{"formula": "Mg₄S₃Te", "sg": "#6", "xc": "PBEsol", "remark": "doubtful", "hole effective mass (harmonic mean over directions) [m0]": 0.662}
{"formula": "Hf₃S₅Se", "sg": "#8", "xc": "rVV10", "hole effective mass (harmonic mean over directions) [m0]": 0.552}
{"formula": "MgCdZn₃O₅", "sg": "#8", "xc": "PBEsol", "hole effective mass (harmonic mean over directions) [m0]": 0.554, "formation energy referenced to the Cm phases of Mg₂Zn₃O₅ and Cd₂Zn₃O₅ [meV per atom]": 2.083}
{"formula": "K₂FCl", "sg": "#28", "xc": "PBE", "remark": "doubtful", "hole effective mass (harmonic mean over directions) [m0]": 5.638}
{"formula": "CdMg3Zn2Se6", "sg": "P3m1", "xc": "vdW-DF-cx", "hole effective mass (harmonic mean over directions) [m0]": 0.480, "formation energy referenced to the P3m1 phases of CdZn₅Se₆ and CdMg₅Se₆ [meV per atom]": 11.89}
{"formula": "HfPt₂S₆", "sg": "#12", "case": "freestanding sheet, 1 layer", "xc": "PBE+D3(BJ)", "remark": "doubtful", "hole effective mass (harmonic mean over directions) [m0]": 0.316}
{"formula": "In₂Ga₂MgCdO₈", "sg": "#8", "xc": "PBEsol", "remark": "doubtful", "hole effective mass (harmonic mean over directions) [m0]": 4.445}
{"formula": "Ag₃NbTe₃S", "sg": "#160", "xc": "PBE", "hole effective mass (harmonic mean over directions) [m0]": 0.473}
{"formula": "GaAl₂AsSb₂", "sg": "#44", "xc": "r²SCAN+D3(BJ)", "hole effective mass (harmonic mean over directions) [m0]": 0.167}
{"formula": "Sn₂SSe₃", "sg": "#11", "case": "freestanding sheet, 2 layers", "xc": "rev-vdW-DF2", "hole effective mass (harmonic mean over directions) [m0]": 0.393}
{"formula": "ScAlIn₂O₆", "sg": "#146", "xc": "PBE", "hole effective mass (harmonic mean over directions) [m0]": 1.541}
{"formula": "In3P2As", "sg": "Imm2", "xc": "revTPSS", "hole effective mass (harmonic mean over directions) [m0]": 0.076}
{"formula": "Li2AlInTe4", "sg": "I-4", "xc": "PBEsol", "hole effective mass (harmonic mean over directions) [m0]": 0.430, "Hill shear modulus [GPa]": 11.14, "polycrystalline Young's modulus (Hill) [GPa]": 29.53, "maximum zone-centre phonon frequency ω_max of the modelled cell [cm-1]": 334.4, "formation energy referenced to the I4̄2d phases of LiInTe₂ and LiAlTe₂ [meV per atom]": -0.860, "VRH Poisson's ratio": 0.325}
{"formula": "CaPbHfTiO₆", "sg": "#6", "xc": "revPBE+U", "remark": "doubtful", "hole effective mass (harmonic mean over directions) [m0]": 1.661}
{"formula": "Pb2SnSiO6", "sg": "R-3", "xc": "MS2", "hole effective mass (harmonic mean over directions) [m0]": 0.674}
{"formula": "Ca₂TiSnO₆", "sg": "#123", "xc": "PBEsol", "remark": "doubtful", "hole effective mass (harmonic mean over directions) [m0]": 1.107}